DFT results

Sr2TiTaO6 (Fm-3m) | r²SCAN | lattice constant a: 7.949 Å
Yb2H2BrCl (P4mm) | TPSS (remark: doubtful: it includes the strain energy of another functional's geometry) | mixing energy relative to YbHCl and YbHBr in the P4/nmm structure: 8.977 meV per atom
In8As7Sb (P-4m2, no. 115), neutral As-on-In antisite defect (next to 3 As and 1 Sb), 32 atoms per supercell | HSE06 | computed largest energy gap near the Fermi level: 0.475 eV | computed E_LUMO − E_HOMO: 0.475 eV
In3Al2Sb5 (R3m), (11-20) surface, 9.0 Å film | HSE06 | E_vac − E_CBM: 3.75 eV
MnTlSbI6(11-20) slab (P312, no. 149), film thickness 15.0 Å | r²SCAN+rVV10 | magnetic moment: 0.56 μB per atom
Re2Hf (P6_3/mmc, no. 194) | GGA-PBEsol | volume: 16.9 Å^3/atom
MgLaPd4In2 (R-3m), (11-20) surface, 11.3 Å film | GGA-PBEsol | density of states within about 0.2 eV of the Fermi energy: 0.513 states/eV per atom
GaIn6Mg5(001) slab (Immm, no. 71), film thickness 20.2 Å | HSE06 (remark: doubtful) | density of states within about 0.2 eV of the Fermi energy: 0.332 states/eV per atom
AgP3O8 (C2/m), (110) surface, 4.1 Å film | r²SCAN | ionization potential: 7.13 eV
ZnCuLa4 (P4/mmm, no. 123), neutral La-on-Zn antisite defect, 24 atoms per supercell | SG4 | density of states within about 0.4 eV of the Fermi energy: 1.360 states/eV per atom
wolframite NbInO4, Cd-on-In substitution, substituted fraction x = 1/4 | r²SCAN | energy of substitution: 3.38 eV
Al3In2P3S3 (Pmm2, no. 25) | r²SCAN (remark: doubtful) | electron effective mass: 0.35 m0
Zn2Ge2SbP3 (C2, no. 5) | GGA-PBEsol | reciprocal of the direction-averaged inverse hole effective mass: 0.154 m0 | Hill-averaged shear modulus G_H: 43.59 GPa | E_Hill: 109.1 GPa | maximum zone-centre phonon frequency ω_max of the modelled cell: 366.1 cm⁻¹ | mixing energy relative to ZnGeP2 and ZnGeSb2 in the I-42d structure: 35.03 meV per atom | ν_VRH: 0.251
PbCuYbSe3 (Cmcm, no. 63) | MS-B86bl | density of states within about 0.4 eV of the Fermi energy: 0.664 states/eV per atom
MnLiF4 (P2_1/c, no. 14) | HSE06 | volume: 11.1 Å^3/atom
PdLa2BaO5 (P4/mbm, no. 127), Fe-on-Pd substitution, substituted fraction x = 1/4 | r²SCAN+rVV10 | total magnetic moment per cell: 4 Bohr magnetons | highest spin moment of any atom: 3.433 Bohr magnetons
Sn2TiSe6 (C2/m, no. 12), two-dimensional (2D) nanosheet, 2 layers thick | LDA | density of states within about 0.2 eV of the Fermi energy: 0.263 states/eV per atom
CuAg2PS4 (I-4, no. 82) | HSE06 | computed band gap E_g: 2.40 eV
Ga2PdRu(110) slab (Fm-3m, no. 225), film thickness 8.5 Å | r²SCAN | density of states within about 0.2 eV of the Fermi energy: 0.473 states/eV per atom
ScZn2Ge (P4/mmm), neutral Zn-on-Sc antisite, 32-atom cell, from the pure elements | GGA-PBEsol | defect formation energy: 3.10 eV
Mg4Zr5 (I4/mmm), (100) surface, 9.4 Å film | EAM (force field) | E_surf: 1.38 J/m^2
HfGeSiN4 (Cm) | HSE06 | computed largest energy gap near the Fermi level: 3.078 eV | computed E_LUMO − E_HOMO: 3.078 eV
Rh2SrAs2 (P2_1/c, no. 14), Y-on-Sr substitution, substituted fraction x = 1/8 | r²SCAN-L (remark: doubtful: it includes the strain energy of another functional's geometry) | energy of substitution: 0.46 eV
Ti2Bi (I4/mmm) | MS1 | density of states within about 0.4 eV of the Fermi energy: 1.103 states/eV per atom